- CH$_2$OH adsorbate on Ru(0001) predosed with 1.3 dmbd per square nanometre, 1.59 nm² cell, dmbd: 2,3-dimethylbutadiene: rev-vdW-DF2 nearest surface Ru distance from adsorbate C 2.13 angstrom, nearest surface Ru distance from adsorbate O 2.23 angstrom, r(C–H) within the adsorbate 1.10 angstrom, r(C–O) within the adsorbate 1.49 angstrom, r(O–H) within the adsorbate 0.98 angstrom
- W (Pm-3n), Mn on W's site, the lowest of the inequivalent sites: r2SCAN (remark: not checked against measurements) heat of solution of Mn from bulk manganese 0.40 eV
- RhCl adsorbed on Si-terminated MnP-type RhSi(011) (axes b < a < c) precovered with 3.8 Cl per nm², 1.58 nm² cell: r2SCAN+rVV10//rev-vdW-DF2 (remark: the same calculation in rev-vdW-DF2 missed its lab check on clean surfaces) formation energy referenced to solid Rh and gas-phase HCl and H$_2$ -0.80 eV
- ZnF2(101), reaction Zn* + 2 F* → Zn vacancy + ZnF2(g) at a top Zn atom (originally bonded to 5 F), 1.32 nm² cell: HSE06-D3(BJ)//r2SCAN+rVV10 (remark: not checked against measurements) desorption energy of the etching product 3.49 eV
- non-crystalline In-Zn oxide of metal composition In:Zn = 1:2, Zn atom (bonded to 4 O; 3.96 Å from the defect) at interstitial H (charge +1; as a hydroxyl; nearest metals In at 2.5 Å, In at 2.5 Å, In at 2.6 Å, In at 2.7 Å and In at 3.5 Å): r2SCAN (remark: not checked against measurements; a learned potential made the glass; includes a lasting rearrangement of the glass; without the cell's charged background, about 0.2 eV higher per unit of positive charge; with the core hole its sign may differ) initial-state Zn 1s core-level binding energy shift relative to the Zn average in the defect-free film 0.16 eV, initial-state Zn 1s core-level shift (CLS) from the same atom's binding energy in the pristine structure 0.00 eV
- Ru$_2$Al$_3$ (I4/mmm, no. 139), $\mathrm{Ni_{Ru}}$: PBEsol on r2SCAN geometries (remark: not checked against measurements) defect formation energy of dissolved Ni, chemical potentials fixed by bulk Ni and bulk Ru 0.24 eV
- OH-terminated α-cristobalite SiO$_2$(101) with 4.9 single Si-OH groups per nm², band of the bend of OH bonded to Si (the lower in wavenumber of 2 such; one mode per cell) at the reacting site after the step O-Ru(EtCp)* + N2H4 → O-Ru(NHNH2)* + EtCpH (earlier: Ru(EtCp)(dmpd) binds at O-H and loses dmpd as Hdmpd; dmpd = 2,4-dimethylpentadienyl), 1.6 nm² cell: r2SCAN+rVV10 (remark: not checked against measurements; the product may have lower forms) infrared intensity per cell for polarization perpendicular to the surface 43 km/mol
- clean Cu$_2$O(111), O atom (bonded to H and C, and to Cu of the surface; donating an H bond to O) of intact adsorbed iPrOH, coverage 0.81 per nm²: PBEsol ΔSCF on r2SCAN+rVV10 geometries (remark: its lab check passed, but had no case like this; another termination may be more stable; the surface is metastable, as it has a lower form; includes a rearrangement of the slab) O 1s binding energy (referenced to the vacuum level of the adsorbate-free surface, calibrated to one measured line) 538.61 eV, E$_B$(O 1s) − E$_B$(substrate O 1s) 2.60 eV
- gaseous SiH2(OEt)2, name: diethoxysilane: G0W0@ωB97X-D3(BJ)//ωB97X-D3(BJ) (remark: not checked against measurements) BE of occupied level 15 (levels counted from the highest, degeneracies grouped) 20.8 eV, BE of occupied level 16 (levels counted from the highest, degeneracies grouped) 24.3 eV, BE of occupied level 17 (levels counted from the highest, degeneracies grouped) 31.2 eV
- wurtzite aluminum nitride (P6$_3$mc, no. 186), $\mathrm{Na_{Al}}$, charge +1, spin 3/2, about C3v symmetry, nucleus: Al with 4 N at 1.86 to 1.90 Å, 3.22 Å from the atom with the most spin, mean of 3 alike: DD-PBE0 on HSE06 geometries (remark: the isotropic part lacks core polarization) isotropic hyperfine parameter a for ²⁷Al -3.71 MHz, axial part b of the aluminum-27 hyperfine interaction (A∥ = A$_{iso}$ + 2b) 0.22 MHz
- Y-doped polar orthorhombic HfO$_2$ (Pca2₁) with Y on 6.25% of cation sites and charge-compensating vacancies on 1.56% of O sites, (001) film at -3% biaxial strain, one quasi-random Hf30Y2O63 cell, uniform polarization reversal with oxygen crossing the cation planes, through Pbcm: r2SCAN (remark: not checked against measurements) ΔE$_{sw}$ (switching barrier) 135.8 meV per formula unit, energy difference between the reversed and initial states at fixed dopant positions 2.5 meV per formula unit, half the switched polarization along c 67.1 μC cm⁻²
- non-crystalline In-Ga oxide of metal composition In:Ga = 2:1, O atom (bonded to 4 In; 3.80 Å from the defect) at an O vacancy (charge 0; the missing O was bonded to 2 In and 1 Ga; nearest metals Ga at 1.6 Å, In at 1.9 Å, In at 2.6 Å, Ga at 3.1 Å and In at 3.6 Å): r2SCAN (remark: such values missed their lab check; a learned potential made the glass) nuclear quadrupole coupling constant C_Q of ¹⁷O 3.89 MHz, quadrupolar asymmetry parameter η$_Q$ 0.33
- hydroxylated monoclinic HfO2(-111), with 2.3 terminal OH, 2.3 bridging OH and 2.3 H2O per nm², C atom (in C2H7N, which has no bond to the surface; bonded to 3 H and N; one of 2 alike) of reacted Hf(NMe2)4 (split into C6H19HfN3 (with H from the slab, on Hf and O) and C2H7N (with H from the slab, with no bond to the surface)), coverage 0.76 per nm²: r2SCAN on r2SCAN+rVV10 geometries (remark: other products may be lower) Bader charge on C in the ground state 0.38 e, Bader charge of C with the core hole (hole charge included) -0.74 e, ΔN$_{Bader}$ of the adsorbate (core-hole state minus ground state, overestimates charge transfer) 0.12, spread of the C 1s initial-state shifts across like atoms (highest minus lowest) 0.09 eV
- gaseous YCl2(NEt2), name: dichloro(diethylamido)yttrium: binary-encounter-Bethe (BEB) theory on Hartree-Fock orbitals with an ωB97M-V threshold (remark: not checked against measurements) peak total electron-impact ionisation cross-section 22.6 Å², electron impact energy at maximum σ$_{ion}$ 74 eV
- substitutional Pd at a lattice site 1.7 Å below the ferromagnetic Ni(100) surface: RPBE on rescaled rev-vdW-DF2 geometries (remark: the same calculation in rev-vdW-DF2 missed its lab check on pure metals) Pd-for-Ni substitutional energy E$_{subst}$ (reference states: pure solid Pd, pure ferromagnetic solid Ni) 0.26 eV, segregation energy relative to the equivalent site 5.2 Å below the surface (negative if this site is favored) 0.06 eV
- gas-phase ligand-exchange intermediate (reactants In(C$_2$H$_5$)$_2$F + Zn(C$_2$H$_5$)$_2$, products In(C$_2$H$_5$)$_3$ + Zn(C$_2$H$_5$)F), singlet, with both the old and the new bonds: PW6B95-D3(BJ)//ωB97X-D3(BJ) (remark: not checked against measurements) ΔH_298 with respect to the isolated reactants -76.6 kJ/mol
- Al(C$_2$H$_5$)$_2$F/NiAl(100) (Al-terminated): rev-vdW-DF2 (remark: some starts fell apart, so it may be short-lived) adsorption-induced change in zero-point energy 0 eV, net adsorbate charge (Bader partitioning of the electron density) -0.98 e, work-function difference between the surface with and without the adsorbate, one adsorbate per 1.0 nm² -0.21 eV, largest harmonic frequency of the adsorbed species 3005 cm^-1
- the reaction Ta(CH3)NCl2* → Ta(CH3)Cl2* + N* on N-terminated ε-TaN(10-11): optB88-vdW//rev-vdW-DF2 (remark: this method puts whole depositions too far uphill) energy of reaction with all species adsorbed separately 0.77 eV
- β-Si$_3$N$_4$ (0001) with surface densities of 6.0 nm⁻² for NH$_2$ and 6.0 nm⁻² for NH, Si atom (in H8NSi3; bonded to 2 H and N, and to N of the surface) of the adsorbed product of the step N-H* + SiH3(NSi2H6) → N-SiH2(NSi2H6)* + H2, coverage 0.67 per nm²: r2SCAN+rVV10 (remark: the product may have lower forms) bonded Si–H distance 1.49 angstrom, bonded Si–N distance 1.75 angstrom, Si–N bond length to the surface 1.70 angstrom, height along the surface normal, measured from the adsorbate-free slab's topmost heavy atom 1.6 angstrom
- an extra Rh atom in amorphous SiO2 with one OH group to six Si, charge +1, mean over cells' lowest sites: r2SCAN (remark: this method missed its lab check; the glass is a bond-switching model) nearest-neighbor distance of Rh 2.28 angstrom
- 4H-silicon carbide, $\mathrm{Mg_{Si}}$-$\mathrm{Mg_{Si}}$, 4H polytype, charge 0, spin 2, on the hexagonal site of Si and the quasi-cubic site of Si, about C1 symmetry, nucleus: Si with 4 C at 1.84 to 1.88 Å, 3.89 Å from the atom with the most spin: r2SCAN on HSE06 geometries (remark: a state with opposed spins is lower; the ground state is unsure; the isotropic part lacks core polarization) ²⁹Si a$_{iso}$ 12.0 MHz, anisotropic ²⁹Si hyperfine constant b (A∥ = a + 2b) 0.23 MHz
- gas-phase dissociative ionization e⁻ + Hf(NMe2)2(OMe) → Hf(NMe2)(OMe) + NMe2⁺ (rearranged) + 2 e⁻: PBE0-D3(BJ)//ωB97X-D3(BJ) (remark: not checked against measurements) thermochemical threshold E$_{th}$(0 K) 9.65 eV
- rutile titanium dioxide, vanadium at the titanium position, charge -1, spin 1, about D2h symmetry, nucleus: Ti with 6 O at 1.89 to 2.00 Å, 2.92 Å from the atom with the most spin, mean of 2 alike: PBEsol on HSE06 geometries site spin magnetisation (Voronoi-cell integration) 0.045 electrons
- clean Si(001)-2×1, strained by −3.0% in its plane, reaction Bi (adatom) + Si (top layer) → Bi (top layer) + Si (adatom) (an adatom's exchange into the top layer), 2.22 nm² cell: transition-state theory on rev-vdW-DF2//r2SCAN+rVV10 (remark: not checked against measurements) log10 of the rate constant in s⁻¹ at 400 °C 5.2, log10 of the rate constant in s⁻¹ at 600 °C 7.0, log10 of the rate constant in s⁻¹ at 800 °C 8.2, log10 of the rate constant in s⁻¹ at 1000 °C 9.0